crystal & symmetry & system & functional & remark & result \\
\hline
wurtzite beryllia & - & K at the Be position, with the pure elements as reservoirs & rev-vdW-DF2 with HSE06 band edges & not converged with the cell's size; not checked against measurements & ΔHf (EF = E_VBM + Eg/2) 7.45 eV; stable charge state q at midgap EF -1 e \\
luzonite Ga0.75Al0.25As & P-43m & Ni at an interstitial site, an ordered alloy, with the pure elements as reservoirs & rev-vdW-DF2 with HSE06 band edges & a lower state may be missing; not checked against measurements & ΔHf (EF = E_VBM + Eg/2) 1.46 eV; stable charge state q at midgap EF 0.00 e \\
ordered In0.25Al0.75As & P-43m & Mg at an interstitial site, an ordered alloy, with the pure elements as reservoirs & r2SCAN with HSE06 band edges & a lower state may be missing; not checked against measurements & ΔHf (EF = E_VBM + Eg/2) 1.16 eV; stable charge state q at midgap EF 2 e \\
BiSbTe3 & P2/m & Ta at an interstitial site, an ordered alloy, with the pure elements as reservoirs & rev-vdW-DF2 with HSE06 band edges & an unsure finite-size correction; a lower state may be missing; not checked against measurements & ΔHf (EF = E_VBM + Eg/2) 1.71 eV; stable charge state q at midgap EF 3 e \\
zinc-blende indium(III) antimonide & F-43m & Be at the In position, with the pure elements as reservoirs & HSE & an unsure finite-size correction; not checked against measurements & ΔHf (EF = E_VBM + Eg/2) 0.87 eV; stable charge state q at midgap EF -1 e; charge-state -1 formation energy (EF at the VB maximum) 1.05 eV \\
zinc-blende ZnS & F-43m & As on Zn's site, with the pure elements as reservoirs & rev-vdW-DF2 with HSE06 band edges & not checked against measurements & ΔHf (EF = E_VBM + Eg/2) 3.06 eV; stable charge state q at midgap EF 1 e \\
alpha-bismuth(III) selenide & - & Sr at the Bi position, with the pure elements as reservoirs & r2SCAN+rVV10 with HSE06 band edges & not checked against measurements & ΔHf (EF = E_VBM + Eg/2) -3.21 eV; stable charge state q at midgap EF -1 e \\
ordered GeSe0.75S0.25 & P-1 & Ca at the Ge position, an ordered alloy, on the 2i site with 1 S + 2 Se neighbours at a mean 2.53 Å, with the pure elements as reservoirs & HSE & not checked against measurements & ΔHf (EF = E_VBM + Eg/2) -3.42 eV; stable charge state q at midgap EF 0.00 e; charge-state 0 formation energy (EF at the VB maximum) -3.42 eV \\